First-principles data

At the r²SCAN level, TbTaO4 (P2/c) shows a static dielectric constant κ of 15.4.